Within r2SCAN + Boltzmann transport with electron-phonon scattering, Li3Pb (Fm-3m) (remark: this method missed its lab check) is found to have an intrinsic (phonon-limited) resistivity ρ at 295 K of 15.4 μΩ cm and a phonon-limited electron mean free path at 295 K, calculated as ρλ divided by the phonon-limited resistivity of 8.31 nm.
bcc tungsten was studied in r2SCAN+SOC + Boltzmann transport, where its intrinsic (phonon-limited) resistivity ρ at 295 K equals 5.35 μΩ cm, its intrinsic (phonon-limited) resistivity ρ at 373 K equals 6.93 μΩ cm and its intrinsic (phonon-limited) resistivity ρ at 673 K equals 13.0 μΩ cm.
Within RPBE + Boltzmann transport, Mg2Rh (I4/mmm) (remark: the same calculation in r2SCAN missed its lab check) is found to have an a-axis phonon-limited resistivity at 295 K of 7.44 μΩ cm, an electron-phonon resistivity at 295 K along [001] of 5.38 μΩ cm and a ρph,avg at 295 K (average over directions) of 6.60 μΩ cm.
Within RPBE + Boltzmann transport with electron-phonon scattering, L10 PtHg (remark: the same calculation in r2SCAN missed its lab check) is found to have an a-axis phonon-limited resistivity at 295 K of 7.70 μΩ cm, an electron-phonon resistivity at 295 K along [001] of 3.62 μΩ cm, an electron-phonon resistivity ρe-ph at 295 K (inverse of the orientationally averaged conductivity) of 5.60 μΩ cm and a phonon-limited electron mean free path at 295 K, calculated as ρλ divided by the phonon-limited resistivity of 21.8 nm.
Within PBEsol + Boltzmann transport with electron-phonon scattering, Li2PtIn (F-43m) (remark: the same calculation in r2SCAN missed its lab check) is found to have an intrinsic (phonon-limited) resistivity ρ at 295 K of 8.68 μΩ cm and a phonon-limited electron mean free path at 295 K, calculated as ρλ divided by the phonon-limited resistivity of 10.7 nm.
Within r2SCAN + Boltzmann transport, L21 Ni2ZnGe (remark: this method missed its lab check; the mean free path is too short for Boltzmann transport to be reliable) is found to have an intrinsic (phonon-limited) resistivity ρ at 295 K of 14.2 μΩ cm, an intrinsic (phonon-limited) resistivity ρ at 373 K of 18.1 μΩ cm and an intrinsic (phonon-limited) resistivity ρ at 673 K of 32.8 μΩ cm.
fluorite-type AuIn2 was studied in r2SCAN + Boltzmann transport with electron-phonon scattering (remark: this method missed its lab check), where its intrinsic (phonon-limited) resistivity ρ at 295 K equals 7.70 μΩ cm and its phonon-limited electron mean free path at 295 K, calculated as ρλ divided by the phonon-limited resistivity equals 14.4 nm.
fcc iridium was studied in r2SCAN + Boltzmann transport, where its intrinsic (phonon-limited) resistivity ρ at 295 K equals 4.66 μΩ cm, its intrinsic (phonon-limited) resistivity ρ at 373 K equals 5.99 μΩ cm and its intrinsic (phonon-limited) resistivity ρ at 673 K equals 11.0 μΩ cm.
Within r2SCAN+SOC + Boltzmann transport, hcp rhenium (P63/mmc) (remark: the phonons aren't converged; the lattice has imaginary phonons at 295 K in one or more functionals) is found to have an a-axis phonon-limited resistivity at 295 K of 16.9 μΩ cm, an electron-phonon resistivity at 295 K along [001] of 13.8 μΩ cm and a ρph,avg at 295 K (average over directions) of 15.7 μΩ cm.
Within r2SCAN+SOC + Boltzmann transport, Li2RhGa (F-43m) (remark: the same calculation in r2SCAN missed its lab check) is found to have an intrinsic (phonon-limited) resistivity ρ at 295 K of 8.33 μΩ cm, an intrinsic (phonon-limited) resistivity ρ at 373 K of 10.8 μΩ cm and an intrinsic (phonon-limited) resistivity ρ at 673 K of 20.3 μΩ cm.
Within r2SCAN + Boltzmann transport, L12 TaIr3 (Pm-3m) (remark: this method missed its lab check) is found to have an intrinsic (phonon-limited) resistivity ρ at 295 K of 7.72 μΩ cm, an intrinsic (phonon-limited) resistivity ρ at 373 K of 10.0 μΩ cm and an intrinsic (phonon-limited) resistivity ρ at 673 K of 18.8 μΩ cm.
Within r2SCAN + Boltzmann transport, LuNi2Ge2 (I4/mmm) (remark: this method missed its lab check) is found to have an a-axis phonon-limited resistivity at 295 K of 30.5 μΩ cm, an electron-phonon resistivity at 295 K along [001] of 15.6 μΩ cm and a ρph,avg at 295 K (average over directions) of 23.1 μΩ cm.